First-principles data

HSE06 run on a C dangling bond (backed by three Si) with B in place of the C near the interface of SiO2 on the polar faces of 4H-SiC, 0.9 Å into the 4H-SiC from interface 2, the C face, (000-1), of 4H-SiC against SiO2 (remark: one site in one model; not checked against measurements) finished: passivation reaction energy (negative if exothermic) exchanging atoms with α-rhombohedral B and graphite (Fermi level at mid-gap of 4H-SiC) = 0.87 eV